Computed values

| formula | case | method | remark | sum of the two in-plane components of the infrared intensity per cell [km/mol] |
|---|---|---|---|---|
| α-cristobalite SiO2(101) with 4.9 single silanols per nm² | band of the bend of OH bonded to Si (mixed with the Si-O stretch of OH bonded to Si; the higher in wavenumber of 2 such; one mode per cell) at the reacting site before the step O-HfCl3* + tBuOH → O-HfCl2(OtBu)* + HCl (earlier: HfCl4 binds at O-H and loses Cl as HCl), 1.6 nm² cell | PBEsol | not checked against measurements; rough, from few k-points | 200 |